First-principles data

According to rev-vdW-DF2 with HSE06 band edges, a F substitutional on O (F_O) in HZO (HfZrO4) [Cmmm] (at the 4g Wyckoff position with 1 Hf and 2 Zr nearest neighbors averaging 2.10 Å, chemical potentials fixed at their pure-element values) (remark: not checked against measurements) has a formation energy with Fermi level in mid gap of -0.75 eV and a most stable charge with Fermi level in mid gap of 1 e.

According to r2SCAN+rVV10 with HSE06 band edges, a Sn substitutional on S (Sn_S) in 2H-molybdenum disulfide (each chemical potential set to the energy per atom of the pure element) (remark: not converged with the cell's size; not checked against measurements) has a formation energy with Fermi level in mid gap of 3.12 eV and a most stable charge with Fermi level in mid gap of -1 e.

At the rev-vdW-DF2 with HSE06 band edges level, In on Sb's site in orthorhombic Sb2Se3 [Pnma] (on the 4c site with 5 Se neighbours at a mean 2.84 Å, with the pure elements as reservoirs) (remark: not checked against measurements) shows a formation energy with Fermi level in mid gap of -0.21 eV and a most stable charge with Fermi level in mid gap of 0.00 e.

According to rev-vdW-DF2 with HSE06 band edges, a F substitutional on O (F_O) in monoclinic zirconia (Wyckoff position 4e, coordinated by 3 Zr and 1 O at 2.21 Å on average, Δμ_i = 0 for all elements (elemental references)) (remark: not checked against measurements) has a formation energy with Fermi level in mid gap of -0.92 eV and a most stable charge with Fermi level in mid gap of 1 e.

According to rev-vdW-DF2 with HSE06 band edges, a C substitutional on Ge (C_Ge) in rutile germanium dioxide (each chemical potential set to the energy per atom of the pure element) (remark: not checked against measurements) has a formation energy with Fermi level in mid gap of 4.86 eV and a most stable charge with Fermi level in mid gap of 0.00 e.

According to r2SCAN with HSE06 band edges, a Ta substitutional on Ga (Ta_Ga) in alpha-gallium oxide [R-3c] (each chemical potential set to the energy per atom of the pure element) (remark: not checked against measurements) has a formation energy with Fermi level in mid gap of -3.78 eV and a most stable charge with Fermi level in mid gap of 2 e.

At the DFT-HSE06 level, a N substitutional on As (N_As) in zincblende indium arsenide [F-43m] (each chemical potential set to the energy per atom of the pure element) (remark: not checked against measurements) shows a formation energy with Fermi level in mid gap of 1.91 eV, a most stable charge with Fermi level in mid gap of 0.00 e and a formation energy with Fermi level at valence band top (charge 0) of 1.91 eV.

At the r2SCAN with HSE06 band edges level, a Cr substitutional on Al (Cr_Al) in alpha-aluminum fluoride (each chemical potential set to the energy per atom of the pure element) (remark: not checked against measurements) shows a formation energy with Fermi level in mid gap of 3.17 eV and a most stable charge with Fermi level in mid gap of 0.00 e.

At the r2SCAN with HSE06 band edges level, Co on Sn's site in rutile SnO2 [P42/mnm] (with the pure elements as reservoirs) (remark: not checked against measurements) shows a formation energy with Fermi level in mid gap of 3.47 eV and a most stable charge with Fermi level in mid gap of 0.00 e.

According to DFT-HSE06, C on Ga's site in zinc-blende GaSb [F-43m] (with the pure elements as reservoirs) (remark: an unsure finite-size correction; a lower state may be missing; not checked against measurements) has a formation energy with Fermi level in mid gap of 4.72 eV, a most stable charge with Fermi level in mid gap of 1 e, a formation energy with Fermi level at valence band top (charge +1) of 4.28 eV and a formation energy with Fermi level at valence band top (charge 0) of 4.76 eV.

At the rev-vdW-DF2 with HSE06 band edges level, a B substitutional on Te (B_Te) in α-germanium telluride [R3m] (each chemical potential set to the energy per atom of the pure element) (remark: not checked against measurements) shows a formation energy with Fermi level in mid gap of 2.13 eV and a most stable charge with Fermi level in mid gap of -3 e.

According to rev-vdW-DF2 with HSE06 band edges, a Mn substitutional on Cu (Mn_Cu) in cuprite cuprous oxide (each chemical potential set to the energy per atom of the pure element) (remark: not checked against measurements) has a formation energy with Fermi level in mid gap of -0.32 eV and a most stable charge with Fermi level in mid gap of 1 e.

At the rev-vdW-DF2 with HSE06 band edges level, a Cu substitutional on C (Cu_C) in 3C-silicon carbide [F-43m] (each chemical potential set to the energy per atom of the pure element) (remark: not checked against measurements) shows a formation energy with Fermi level in mid gap of 5.32 eV and a most stable charge with Fermi level in mid gap of 2 e.

According to r2SCAN with HSE06 band edges, an As substitutional on N (As_N) in hexagonal indium nitride (each chemical potential set to the energy per atom of the pure element) (remark: an unsure finite-size correction; not converged with the cell's size; not checked against measurements) has a formation energy with Fermi level in mid gap of 1.12 eV and a most stable charge with Fermi level in mid gap of 1 e.

According to rev-vdW-DF2 with HSE06 band edges, C on O's site in B-Ta2O5 [C2/c] (on the 8f site with 2 Ta neighbours at a mean 1.92 Å, with the pure elements as reservoirs) (remark: an unsure finite-size correction; not checked against measurements) has a formation energy with Fermi level in mid gap of 4.86 eV and a most stable charge with Fermi level in mid gap of 6 e.

At the r2SCAN with HSE06 band edges level, a F substitutional on O (F_O) in zircon (ZrSiO4) (each chemical potential set to the energy per atom of the pure element) (remark: not checked against measurements) shows a formation energy with Fermi level in mid gap of -0.02 eV and a most stable charge with Fermi level in mid gap of 1 e.

According to DFT-HSE06, a Ge substitutional on B (Ge_B) in Al7BN8 [Cm] (ordered alloy, elemental reference states for all atomic chemical potentials) (remark: not checked against measurements) has a formation energy with Fermi level in mid gap of 0.21 eV, a most stable charge with Fermi level in mid gap of 1 e, a formation energy with Fermi level at valence band top (charge +1) of -2.32 eV and a formation energy with Fermi level at valence band top (charge -1) of 5.54 eV.

At the r2SCAN+rVV10 with HSE06 band edges level, a Zr substitutional on Hf (Zr_Hf) in 1T-hafnium disulfide [P-3m1] (each chemical potential set to the energy per atom of the pure element) (remark: not checked against measurements) shows a formation energy with Fermi level in mid gap of 0.02 eV and a most stable charge with Fermi level in mid gap of 0.00 e.

At the rev-vdW-DF2 with HSE06 band edges level, K on Hf's site in HfO2 [Pca21] (with the pure elements as reservoirs) (remark: not converged with the cell's size; not checked against measurements) shows a formation energy with Fermi level in mid gap of 7.51 eV and a most stable charge with Fermi level in mid gap of -3 e.

According to DFT-HSE06, an Y substitutional on W (Y_W) in 2H-tungsten disulfide [P63/mmc] (each chemical potential set to the energy per atom of the pure element) (remark: a hybrid suits this metal reservoir poorly; not checked against measurements) has a formation energy with Fermi level in mid gap of 0.17 eV, a most stable charge with Fermi level in mid gap of -1 e, a formation energy with Fermi level at valence band top (charge -1) of 0.97 eV and a formation energy with Fermi level at valence band top (charge -2) of 1.92 eV.

According to rev-vdW-DF2 with HSE06 band edges, P at an interstitial site (P_i) in t-tellurium (each chemical potential set to the energy per atom of the pure element) (remark: an unsure finite-size correction; a lower state may be missing; not checked against measurements) has a formation energy with Fermi level in mid gap of 1.80 eV and a most stable charge with Fermi level in mid gap of 1 e.

According to r2SCAN with HSE06 band edges, a S substitutional on N (S_N) in wurtzite aluminum nitride [P63mc] (each chemical potential set to the energy per atom of the pure element) (remark: not converged with the cell's size; not checked against measurements) has a formation energy with Fermi level in mid gap of 2.32 eV and a most stable charge with Fermi level in mid gap of 1 e.

According to rev-vdW-DF2 with HSE06 band edges, a H substitutional on As (H_As) in zincblende aluminum arsenide (each chemical potential set to the energy per atom of the pure element) (remark: not checked against measurements) has a formation energy with Fermi level in mid gap of 3.27 eV and a most stable charge with Fermi level in mid gap of 0.00 e.

At the DFT-HSE06 level, Mg at a substitutional site (Mg_C) in carbon (C) [Fd-3m] (each chemical potential set to the energy per atom of the pure element) (remark: not checked against measurements) shows a formation energy with Fermi level in mid gap of 11.15 eV, a most stable charge with Fermi level in mid gap of -1 e, a formation energy with Fermi level at valence band top (charge +1) of 10.37 eV, a formation energy with Fermi level at valence band top (charge 0) of 11.73 eV, a formation energy with Fermi level at valence band top (charge -1) of 13.80 eV and a formation energy with Fermi level at valence band top (charge -2) of 16.75 eV.

At the DFT-HSE06 level, an Y substitutional on Ti (Y_Ti) in tetragonal lead titanate (each chemical potential set to the energy per atom of the pure element) (remark: a hybrid suits this metal reservoir poorly; not checked against measurements) shows a formation energy with Fermi level in mid gap of 0.32 eV, a most stable charge with Fermi level in mid gap of -1 e and a formation energy with Fermi level at valence band top (charge -1) of 1.90 eV.

At the r2SCAN with HSE06 band edges level, a Nb substitutional on W (Nb_W) in tungsten trioxide (WO3) [P21/c] (each chemical potential set to the energy per atom of the pure element) (remark: not checked against measurements) shows a formation energy with Fermi level in mid gap of -0.33 eV and a most stable charge with Fermi level in mid gap of -1 e.

At the rev-vdW-DF2 with HSE06 band edges level, interstitial Ni in bixbyite In2O3 [Ia-3] (with the pure elements as reservoirs) (remark: a lower state may be missing; not checked against measurements) shows a formation energy with Fermi level in mid gap of 0.52 eV and a most stable charge with Fermi level in mid gap of 2 e.

At the rev-vdW-DF2 with HSE06 band edges level, F at an interstitial site (F_i) in diamond-cubic germanium [Fd-3m] (each chemical potential set to the energy per atom of the pure element) (remark: an unsure finite-size correction; a lower state may be missing; not checked against measurements) shows a formation energy with Fermi level in mid gap of -2.11 eV and a most stable charge with Fermi level in mid gap of -1 e.

At the DFT-HSE06 level, an In substitutional on Ca (In_Ca) in calcium fluoride (CaF2) [Fm-3m] (each chemical potential set to the energy per atom of the pure element) (remark: not checked against measurements) shows a formation energy with Fermi level in mid gap of 4.86 eV, a most stable charge with Fermi level in mid gap of 1 e, a formation energy with Fermi level at valence band top (charge +1) of 0.14 eV, a formation energy with Fermi level at valence band top (charge -1) of 12.40 eV and a formation energy with Fermi level at valence band top (charge -3) of 30.87 eV.

At the rev-vdW-DF2 with HSE06 band edges level, Mo on Te's site in α-TeO2 [P41212] (with the pure elements as reservoirs) (remark: not checked against measurements) shows a formation energy with Fermi level in mid gap of -1.74 eV and a most stable charge with Fermi level in mid gap of 2 e.

According to rev-vdW-DF2 with HSE06 band edges, Cu at an interstitial site (Cu_i) in PZT 50/50 (Pb2ZrTiO6) [R3m] (each chemical potential set to the energy per atom of the pure element) (remark: a lower state may be missing; not checked against measurements) has a formation energy with Fermi level in mid gap of 1.70 eV and a most stable charge with Fermi level in mid gap of 1 e.

At the r2SCAN+rVV10 with HSE06 band edges level, a Sb substitutional on Se (Sb_Se) in arsenic triselenide (As2Se3) [C2/m] (4i site, CN = 3 (As), d_avg = 2.58 Å, each μ equal to that of the pure element) (remark: not checked against measurements) shows a formation energy with Fermi level in mid gap of 0.91 eV and a most stable charge with Fermi level in mid gap of -1 e.